F solute at the Σ3 (111)[1-10] STGB in fcc Ir (area per solute atom of 0.77 nm²) was studied in r²SCAN (remark: not checked against measurements), where its E(solute at its as-cleaved free-surface site) − E(solute on a substitutional site in bulk Ir) equals -2.85 eV.